{"formula": "Mn3FeB4", "sg": "Pm", "xc": "HSE", "remark": "doubtful", "average volume per atom [Å3/atom]": 9.0}
{"formula": "SrMg₃Cu", "sg": "P2₁/m", "xc": "r²SCAN", "formation enthalpy [eV/atom]": -0.03}
{"formula": "TiNi₇", "sg": "Fm3̄m", "case": "vanadium-on-titanium substitution, 1 out of 4", "xc": "SevenNet-l3i5 (machine-learned potential)", "ΔE_sub [eV]": 0.82}
{"formula": "orthorhombic BaTiO₃", "case": "Rb_Ba center, 1 out of 8", "xc": "r²SCAN", "lattice parameter a [angstrom]": 3.956, "lattice parameter b [angstrom]": 5.727, "unit-cell edge length c [angstrom]": 5.761, "average bond length at the dopant site (12 nearest neighbors) [angstrom]": 2.886, "per-atom volume change ΔV/V0 [%]": 0.213}
{"formula": "PtNi8", "sg": "I4/mmm", "xc": "SevenNet-l3i5 (machine-learned potential)", "formation enthalpy [eV/atom]": -0.03}
{"formula": "FeAsO₄", "sg": "Pmn2₁", "xc": "r²SCAN", "remark": "not the ground state", "total magnetic moment per atom [μ_B/atom]": 0.83}
{"formula": "TaRu₂Ge", "sg": "I4/mmm", "xc": "GGA-PBEsol", "formation enthalpy [eV/atom]": -0.37}
{"formula": "Hf₂CuGa₂", "sg": "P4/mbm", "case": "(100) surface plane, 12.7 Å slab", "xc": "r²SCAN", "computed bandgap [eV]": 0.00}
{"formula": "CaAu2Al", "sg": "R-3m", "case": "(11-20) surface, 4.5 Å film", "xc": "rev-vdW-DF2", "computed bandgap [eV]": 0.00}
{"formula": "La₂Au₃Cu", "sg": "Pmm2", "case": "V_Cu× center, 24-atom supercell, referenced to the pure elements", "xc": "r²SCAN", "defect formation energy [eV]": 0.48}
{"formula": "VAl₂Cl₈", "sg": "C2/c", "case": "neutral vanadium on the aluminum site, cell size N_atoms = 44", "xc": "HSE06+D3(BJ)", "computed largest spacing between adjacent energy levels near the Fermi level [eV]": 2.801, "computed energy of the lowest unoccupied state relative to the highest occupied state [eV]": 2.801, "M_tot per cell [μ_B]": 14, "maximum local spin moment [μ_B]": 2.662}
{"formula": "BaPdGe2", "sg": "R-3m", "case": "(11-20) surface, 6.4 Å film", "xc": "HSE03+SOC", "remark": "doubtful: it includes the strain energy of another functional's geometry", "γ_surf [J m⁻²]": 0.68}